First-principles data

At the ωB97X-D3(BJ) level, the pre-reaction complex of the gas-phase protolysis Ta(CH<sub>3</sub>O)Br<sub>4</sub> + CH<sub>3</sub>OH → Ta(CH<sub>3</sub>O)<sub>2</sub>Br<sub>3</sub> + HBr (singlet state) shows a Ta–Br distance (bond broken in the reaction) of 2.53 Å, a Mayer bond order (MBO) of the Ta–Br bond cleaved during the reaction of 0.96, a H–O distance (bond broken in the reaction) of 0.97 Å, a Mayer bond order (MBO) of the H–O bond cleaved during the reaction of 0.91, a Ta-O bond distance (bond that forms during the reaction) of 2.25 Å and a Mayer bond order of the Ta–O bond formed in the reaction of 0.41.